With optB86b-vdW, we obtain for CdCuI3 [R-3m] a computed Eg^dir of 1.18 eV.